Simulation summary

crystal	symmetry	case	functional	remark	result
low-density a-InGaZnO4 model with ρ = 5.53 g·cm⁻³	-	O atom (bonded to 1 In, 1 Ga and 2 Zn; to 1 In, 1 Ga and 1 Zn without the defect; 3.41 Å from the defect) at interstitial H (charge +1; as a hydroxyl; nearest metals Ga at 2.3 Å, Zn at 2.6 Å, Zn at 2.9 Å, Zn at 3.6 Å and Zn at 3.6 Å)	LAK on r²SCAN geometries	such values missed their lab check; a learned potential made the glass; includes a lasting rearrangement of the glass	¹⁷O quadrupolar coupling constant C_Q -2.74 MHz
gas-phase reaction PtF3 → PtF2 + F	-	-	r²SCAN-D4//PBE0-D3(BJ)	not checked against measurements; spin-orbit coupling is treated only roughly	reaction enthalpy at 298 K 235.5 kJ mol⁻¹
clean (010)-oriented NiSi surface (Pnma convention, b shorter than a and c)	-	surface Si atom (bonded to 4 Ni and Si, and to I of the adsorbate; 0.1 Å above the adsorbate-free surface's top heavy atom) beside reacted SiH2I2 (split into SiH2 (on Ni and Si), I (on Ni) and I (on Si)), coverage 0.89 × 10¹⁴ cm⁻²	RPBE ΔSCF on r²SCAN+rVV10 geometries	its lab check passed, but had no case like this; the thin slab distorts; the surface is metastable, as it has a lower form; other products may be lower	Si 2p3/2 XPS peak position on a Fermi-referenced binding-energy scale calibrated with one measured line 99.74 eV; Si 2p3/2 BE shift from the substrate signal 0.06 eV
wet-chemical Ge-H bond oxidation by aqueous H2O2 in a Ge(SiH3)2(OH)-H cluster representing SiGe	-	one-step oxidation pathway at c_etchant = 1 M, model with 3 additional explicit H₂O	ωB97M-V/SMD//B3LYP-D4	this method missed its lab check; B3LYP-D4 and ωB97M-V disagree, so the saddle may be misplaced; probably too high, as this functional overestimates saddles with a long O-O bond; ωB97M-V's barriers for Ge and SiGe are far above those from measured etch rates	contribution of the gas-phase electronic energy to Δ‡G at T = 25 °C 49.5 kJ mol⁻¹; solvation part of ΔG_act (continuum model, T = 25 °C) 58.1 kJ mol⁻¹; ΔZPVE term in ΔG‡ (25 °C) -4.7 kJ mol⁻¹; thermal enthalpy correction to ΔG‡ (excluding ZPE) at 25 °C 1.0 kJ mol⁻¹; entropic contribution (−TΔS‡) to the Gibbs free energy of activation at 25 °C 50.1 kJ mol⁻¹
aqueous cleavage of the Hf-O bond of Hf(OH)3-OHf(OH)3 (a cluster model of HfO2) by oxalic acid	-	extra explicit waters: 3, etchant: 1 M, path: new group binds to the metal first	ωB97M-V/SMD//B3LYP-D4	this method missed its lab check; the change with temperature is unreliable; rough, as its top isn't a saddle; the metal has fewer neighbors than in many solids, so may react far more easily than its film; the metal may hold too few waters; ωB97M-V's barriers on metals are below measured ones; forms with a further bridge, which can be much lower, were left out	Gibbs energy of activation at 80 °C taken as the largest increase from the reactants or any preceding minimum 71.3 kJ mol⁻¹; log10(k_Eyring/s⁻¹) per bond at 80 °C with 1 mol/L etchant 2.3
(010) surface of YF3	-	reaction Y* + 3 F* + 2 Ga(NMe2)3(g) → Y vacancy + YF(NMe2)2(g) + 2 GaF(NMe2)2(g) at a top Y atom (originally bonded to 8 F), in-plane supercell area: 1.66 nm2	rev-vdW-DF2//r²SCAN+rVV10	r2SCAN+rVV10 missed its lab check on which materials etch	energy change of the overall reaction per etched atom 6.97 eV
wurtzite Zn0.67Mg0.33O with S on 2.08% of the anion sites	-	stress-free, one quasi-random Zn32Mg16O47S cell	DFT (LDA)	not checked against measurements	unit-cell edge length a 3.216 Å; c lattice parameter 5.134 Å
gaseous Nb(NtBu)Cl2	-	name: (tert-butylimido)dichloroniobium	ωB97M-V//ωB97X-D3(BJ)	a ground state's spin is unsure; spin-contaminated	E(anion, optimized) − E(anion, neutral geometry) -0.21 eV
bare RuAl(110)	-	O atom (bonded to Mo, and to Al and 2 Ru of the surface) of intact adsorbed MoOCl4, coverage 1.00 per nm²	r²SCAN+rVV10	at best metastable, as a reacted form is lower	O-Mo bond distance 1.90 Å; interatomic distance of the O-Al bond (adsorbate to substrate) 1.89 Å; shortest adsorbate–surface O–Ru distance 2.06 Å; d_max(O–Ru) to the surface 2.41 Å; vertical distance above the highest heavy atom of the adsorbate-free surface 1.3 Å
beta-Si3N4	P63/m	aluminum–carbon defect pair (Al_Si–C_Si), charge 0, spin 1/2, about C1 symmetry, nucleus: Si with 4 N at 1.72 to 1.74 Å, 1.72 Å from the atom with the most spin, the higher in isotropic coupling's size of 2 such	hybrid DFT (HSE06)	-	∫(ρ↑ − ρ↓) dV over the atom's Voronoi cell 0.007 electrons; s-orbital spin population in the atom's PAW sphere -0.004 electrons; l = 1 component of the spin population in the atom's PAW sphere -0.006 electrons; d-orbital spin population in the atom's PAW sphere 0.009 electrons
the gas-phase dissociative electron attachment e⁻ + GaMe2(NSi2H6) → GaMe(NSi2H6)⁻ + CH3	-	-	CCSD(T)//ωB97X-D3(BJ)	not checked against measurements	thermochemical threshold at 0 K 1.42 eV
cubic AuCu3	Pm-3m	slip by 1/6[11-2] on the (111) plane, slip between atomic layers 2.19 Å apart, 2% in-plane biaxial compression	LDA on r²SCAN geometries	not checked against measurements	unstable stacking energy, atoms relaxed only perpendicular to the fault plane 190 mJ/m²; generalized stacking fault energy (GSFE) at the end of the slip path, relaxed only normal to the fault plane 169 mJ/m²
fluorine-functionalized amorphous Al2O3 at a coverage of 7.2 F/nm²	-	reaction F* + MoOCl4 → MoOFCl4* (bound by one of its O in the place of that F), 1.11 nm² periodic slab model	r²SCAN+rVV10	not checked against measurements; one patch of a glass that a learned potential made; the slab has a lower form	ΔE_rxn (separated reactants → adsorbed products) -0.70 eV
polar orthorhombic (Pca21) HfO2 with Sc on 6.25% of the cation sites and compensating vacancies on 1.56% of the O sites	-	(111) film at -2% biaxial strain, one quasi-random Hf30Sc2O63 cell	r²SCAN+rVV10	-	density 10.339 g/cc; effective polar optical phonon frequency 325 cm^-1
non-crystalline In–Ga–Zn oxide with [In]:[Ga]:[Zn] = 2:1:1	-	O atom (bonded to 4 In at 2.14 to 2.55 Å), pristine, quenched model 4	HSE06 on r²SCAN geometries	such values missed their lab check; a learned potential made the glass	¹⁷O quadrupolar coupling constant C_Q 2.96 MHz
gas-phase reaction ZrCp2I2 → ZrCp2I + I	-	-	a collision-limit estimate on CCSD(T)//PBE0-D3(BJ)	not checked against measurements	log10 of an upper bound on the high-pressure rate constant in s⁻¹ at 200 °C -15.0; log10 of an upper bound on the high-pressure rate constant in s⁻¹ at 300 °C -9.4; log10 of an upper bound on the high-pressure rate constant in s⁻¹ at 400 °C -5.5
bare Ru(0001)	-	reaction Hf(NEtMe)4 → C12H31HfN4* + H* (by C-H scission; Hf(NEtMe)4 = tetrakis(ethylmethylamido)hafnium) at a full inhibitor layer of butylphosphonic acid (bound by BuPO3H2 → PC4H10O3* + ½ H2; 5.7 per nm²), less one molecule per cell,, 1.57 nm² cell	optB88-vdW//r²SCAN+rVV10	not checked against measurements; from a constrained structure, not a true saddle; the reference layer relaxed to a lower form	apparent barrier (transition state vs. separated reactants) 2.84 eV; activation barrier from the adsorbed state 3.79 eV; TS energy on the inhibited surface relative to that on the uninhibited surface, each at its best site 5.47 eV
gas-phase conversion of ScCl3 to Sc(HCOO)Cl2 via protonolysis by HCOOH with release of HCl	-	-	PBE0-D3(BJ)//ωB97X-D3(BJ)	the same calculation in ωB97M-V missed its lab check on transition metals' reaction enthalpies	enthalpy of reaction at 298 K -52.8 kJ mol⁻¹
wurtzite AlN:Sc with 50% cation substitution and Sc columns running along the c axis	-	mechanically free, Al24Sc24N48 cell, homogeneous polarity inversion along the layered hexagonal pathway	DFT (LDA)	not checked against measurements	reaction energy of polarization switching, E_final − E_initial, without dopant rearrangement -0.1 meV per formula unit
a-HfO2 (6.7 OH/nm²)	-	reaction O-H* + Ru(tmm)(CO)3 → O-Ru(CO)3(tmm·H)* (Ru(tmm)(CO)3 = tricarbonyl(trimethylenemethane)ruthenium) at a full inhibitor layer of butanethiol (bound by BuSH + OH* → C4H9S* + H2O; 3.3 per nm²), 1.19 nm² supercell, gas pressure 10 Pa	transition-state theory on optB88-vdW//r²SCAN+rVV10	not checked against measurements; from a constrained structure, not a true saddle; one patch of a glass that a learned potential made; the true top may be higher; with estimated vibrations	log10 of the rate constant from the adsorbed state in s⁻¹ at 250 °C -11.9
α-quartz SiO2	P3221	vacancy–vacancy defect pair (v_O–v_O), charge -1, spin 1/2, about C2 symmetry, nucleus: Si with 2 O at 1.68 Å and 2 Si at 2.53 Å, with the most spin	PBEsol on HSE06 geometries	-	∫(ρ↑ − ρ↓) dV over the atom's Voronoi cell 0.322 electrons
the gas-phase dissociation AlMe2(NHtBu)⁻ → AlMe2⁻ + NHtBu	-	-	ωB97M-V//ωB97X-D3(BJ)	not checked against measurements; the ion is at best metastable	reaction energy for dissociation at 0 K 3.19 eV
P42/nmc HfO2 containing 6.25 cation% Y, 3.12 cation% Si and compensating vacancies on 1.56% of O sites	-	fully relaxed, single Hf29Y2SiO63 SQS	DFT (r2SCAN)	not checked against measurements; the tetragonal cell is distorted, and is tetragonal only on average; the atoms moved further after the cell was relaxed, which leaves some stress	mean high-frequency relative permittivity 4.61
methyl-terminated OSG (SiCOH) with Me/Si ≈ 0.67 (Si27C18O45H54 cell)	-	reaction Si-CH3 + CH3OH → Si-OCH3 + CH4 of one molecule with one Si-CH3 bond, at one 1.84 Å bond picked for a low transition state and for a low product, with the attacked Si bonded to 3 O and 1 C, and the leaving C to 3 H and 1 Si at angles of 109°, 112° and 112° to the bond	transition-state theory on r²SCAN+rVV10	not checked against measurements; the glass is a bond-switching model; no tunnelling or back reaction	log10 of the pre-exponential factor in s⁻¹ at 25 °C, including the zero-point contribution 14.1; log₁₀ of the elementary-step rate constant in s⁻¹ once the molecule has reached the bond, at 400 °C -2.0; log10 per-bond rate (s⁻¹, equilibrated with 1 bar of gas, 400 °C) -5.7; log10 of the pre-exponential factor in s⁻¹ at 400 °C, including the zero-point contribution 13.0; log₁₀ of the elementary-step rate constant in s⁻¹ once the molecule has reached the bond, at 900 °C 4.0; log10 per-bond rate (s⁻¹, equilibrated with 1 bar of gas, 900 °C) -1.1
substitutional Cr on the W site in freestanding 2H-WSe2 monolayer	-	-	hybrid DFT (HSE06)	a hybrid suits the metal reservoir poorly; not checked against measurements	formation energy for q = 0, chemical potentials from bcc Cr and bcc W 1.17 eV
paratellurite (TeO2)	-	substitutional ruthenium impurity at the tellurium site (Ru_Te)	DFT (r2SCAN)	this charge state isn't settled	d_min(Ru–O), q = +3 1.71 Å; Ru off-site displacement, q = +3 0.44 Å; d_min(Ru–O), q = +2 1.74 Å; Ru off-site displacement, q = +2 0.37 Å; d_min(Ru–O), q = +1 1.79 Å; Ru off-site displacement, q = +1 0.27 Å
an O vacancy in amorphous Ga-Zn oxide (Ga:Zn = 2:1)	-	mean over sites	HISS	a learned potential made the glass; not checked against measurements; in r2SCAN it would probably ionise first at most sites; a larger cell would probably lower r2SCAN's barrier at some sites	lowest vacancy hopping barrier for a single hop in the 0 charge state 2.19 eV
monoclinic ordered In0.125Al0.875N	Cm	substitutional hafnium impurity at the aluminum site (Hf_Al), ordered alloy, 4b site with 4 N nearest neighbors at an average distance of 1.89 Å, Δμ_Hf = -4.1 eV and Δμ_Al = -3.06 eV relative to the elemental phases	r²SCAN with HSE06 band edges	not checked against measurements	defect formation energy of the -1 charge state for EF at the valence band edge 8.10 eV
parallel-plate capacitor of wurtzite-type AlN(0001) with both W(110) plates grounded	-	6 cation monolayers, single-domain state, abrupt contacts to body-centred cubic W strained onto the film	HSE06 band edges on the r²SCAN+rVV10 line-up	this method missed its lab check; the film is so thin that its interfaces distort its middle	n-type SBH (polarization away from the interface) 2.18 eV; φBn at the interface where P points from the film into the electrode 3.06 eV; hole SBH at the interface on the tail side of the polarization vector 3.52 eV; depth of the valence-band maximum below the electrode Fermi level (P toward the interface) 2.64 eV
SiF2 on the 2×1 reconstructed Si(100) surface terminated by one H per dimer atom	-	0.85 intact molecules per nm²	RPBE-D3//r²SCAN+rVV10	not checked against measurements; at best metastable, as a reacted form is lower in r2SCAN+rVV10	adsorption energy, negative when adsorption is favourable -0.19 eV
hexagonal GaN	P63mc	Ga-site Al at an a-type TED, Burgers vector 1/3⟨11-20⟩, line along [0001], glide plane (1-100), core structure: 8 ring, one defect per 10.4 Å of line	DFT (r2SCAN)	this method missed its lab check in Si; the clean core has a lower form, which was corrected for; the core shifts or is rebuilt, so it depends on the defects' spacing	defect–dislocation binding energy at EF = EV + 0.5 eV, positive for attraction 0.21 eV; defect–dislocation binding energy at EF = EV + 2.03 eV, positive for attraction 0.21 eV
tetragonal (P42/nmc) Hf0.5Zr0.5O2 with In on 3.12% of the cation sites and Ta on 3.12% of the cation sites	-	stress-free, one quasi-random Hf15Zr15InTaO64 cell	hybrid DFT (HSE06)	not checked against measurements; the cell is held, and may deform if free	mean high-frequency relative permittivity 4.60